DFT results

compound & symmetry & case & experimental value & method & WF [eV] \\
\hline
YInGaN3 & - & (100) film, about 11 Å thick (on the ordered crystal's own axes), with As for the outermost N & - & DFT-HSE06 & 5.34 \\
vanadium(IV) oxide(R) & - & (101) surface, d$_{slab}$ = 4.8 Å & VO2 (P21/c): work function = 4.81 eV & PBEsol+SOC & 5.11 \\
CoMnNi$_2$(100) surface & I4/mmm & d$_{slab}$ = 5.2 Å & - & DFT-PBEsol & 4.77 \\
GeRu$_2$Si(001) surface & P2$_1$ & d$_{slab}$ = 14.3 Å & - & DFT (LDA) & 4.84 \\
Ba2SrTaO6 & C2/m & (010) surface, 6.0 Å film & - & DFT-PBEsol & 4.60 \\
AlCo$_8$(110) surface & I4/mmm & d$_{slab}$ = 10.5 Å & - & DFT-HSE06 & 4.12 \\
Sn$_7$Y$_3$(100) surface & Cmmm & d$_{slab}$ = 4.4 Å & - & DFT (LDA) & 3.85 \\
epsilon-Fe$_3$Ge(10-10) surface & - & d$_{slab}$ = 13.1 Å & - & DFT-r2SCAN & 4.65 \\
In$_2$PtSc(001) surface & Cmcm & d$_{slab}$ = 7.6 Å & - & DFT-r2SCAN & 3.98 \\
TeSe2 & - & P substituting for Se in a sheet, 1 in 24 & - & DFT-PBEsol & 5.45 \\
Fe & P6/mmm & (11-20) surface, 3.8 Å film & Fe (Im-3m): work function = 4.65 eV & DFT-r2SCAN & 4.64 \\
CaIrY & - & (110) thin film, around 7 angstroms thick, outermost calcium swapped out for strontium & - & DFT (LDA) & 3.03 \\
Ag$_8$Cu & - & (100) thin film, approx. thickness: 9 Å, orientation: {731} (parent cubic basis), substitution: Pd for outermost Ag & - & WC & 4.46 \\
Al$_2$NiTi(110) surface & P4/mmm & d$_{slab}$ = 8.0 Å & - & MS1 & 4.39 \\
Mo$_4$Ta$_3$(001) surface & I4/mmm & d$_{slab}$ = 11.2 Å & - & optB88-vdW & 3.67 \\
Ca2Al3 & Fdd2 & (100) surface, 5.1 Å film & - & r²SCAN+D4 & 2.69 \\
Cu$_4$GaY$_5$(110) surface & P4/mmm & d$_{slab}$ = 7.3 Å & - & DFT-r2SCAN & 3.33 \\
MgNi$_2$Zr(010) surface & Amm2 & d$_{slab}$ = 8.4 Å & - & DFT (LDA) & 3.99 \\
TaNb2Mn3 & P4/mmm & (110) surface, 4.3 Å film & - & DFT-r2SCAN & 4.42 \\
Co$_2$Sc$_3$Zr$_2$(001) surface & C2/m & d$_{slab}$ = 22.3 Å & - & DFT-r2SCAN & 2.71 \\
CaGe$_2$PdPt(100) surface & I-4m2 & d$_{slab}$ = 8.6 Å & - & HSE12s+SOC & 3.98 \\
PPdRu(110) surface & F-43m & d$_{slab}$ = 5.9 Å & - & DFT-r2SCAN & 4.92 \\
HfSiTa(100) surface & P4/nmm & d$_{slab}$ = 11.3 Å & - & DFT-HSE06 & 4.27 \\
LaRh$_4$Sc$_5$(101) surface & P4/mmm & d$_{slab}$ = 12.6 Å & - & DFT-r2SCAN & 3.46 \\